compound & case & theory & remark & result \\
\hline
SiO2(101) (α-cristobalite, 4.9 single silanols/nm²) & band of the Hf-O stretch of O bonded to C and Hf (the lower in wavenumber of 2 such; one mode per cell) at the reacting site after the step O-H* + Hf(OEt)4 → O-Hf(OEt)3* + EtOH, slab model with a cell area of 1.6 nm² & GGA-PBEsol & not checked against measurements; the product may have lower forms; rough, from few k-points & infrared intensity (per cell, summed over both in-plane directions) 58 km/mol \\
clean Si(001)-(2×1) surface & band of the bend of SiH bonded to Ge and two Si (2 modes per cell) at the reacting site after the step SiH3Cl(g) → SiH2Cl* + H* (at the two atoms of one dimer (bare Si and bare Ge)), slab model with a cell area of 2.4 nm² & r²SCAN+rVV10 & not checked against measurements; the product may have lower forms & infrared intensity (per cell, field normal to the surface) 0.4 km/mol \\